{"compound": "third transition state in the aqueous oxidation of the Ge-Si bond of Ge(OSiH3)(SiH3)2-SiH3 (a cluster model of SiGe under its native oxide) by H2O2", "system": "3 further explicit waters, etchant at 1 mol/L, multistep oxidation; at this point: Ge-O forms, O-O breaks and 2 H transfers", "method": "ωB97M-V/SMD//B3LYP-D4", "Ge-Si Wiberg bond order (bond to the leaving group)": 0.19}
{"compound": "first intermediate in the aqueous oxidation of the Ge-Si bond of Ge(OH)3-SiH3 (a cluster model of SiGe) by peracetic acid with HF", "system": "3 further explicit waters, etchant at 1 mol/L, its parts already together, multistep oxidation; at this point: adduct", "method": "ωB97M-V/SMD//B3LYP-D4", "Ge-Si Wiberg bond order (bond to the leaving group)": 0.90, "intrinsic atomic orbital charge on the central Ge [e]": 1.34, "intrinsic atomic orbital charge on the leaving Si [e]": 0.40, "Ge-F Wiberg bond order (new bond)": 0.36}
{"compound": "third transition state in the aqueous oxidation of the Ge-Si bond of GeH2(SiH3)-SiH3 (a cluster model of SiGe) by HO2⁻", "system": "4 further explicit waters, etchant at 1 mol/L, multistep oxidation; at this point: Ge-O forms, O-O breaks and H transfer", "method": "ωB97M-V/SMD//B3LYP-D4", "Ge-Si Wiberg bond order (bond to the leaving group)": 0.25, "intrinsic atomic orbital charge on the central Ge [e]": -0.35, "intrinsic atomic orbital charge on the leaving Si [e]": 0.89, "Ge-O Wiberg bond order (forming bond)": 0.06}
{"compound": "second intermediate in the aqueous oxidation of the Ge-Si bond of Ge(OH)2F-SiH3 (a cluster model of SiGe) by HO2⁻", "system": "3 further explicit waters, etchant at 1 mol/L, multistep oxidation; at this point: with the bond whole", "method": "ωB97M-V/SMD//B3LYP-D4", "Ge-Si Wiberg bond order (bond to the leaving group)": 0.42, "intrinsic atomic orbital charge on the central Ge [e]": 1.08, "intrinsic atomic orbital charge on the leaving Si [e]": 0.81}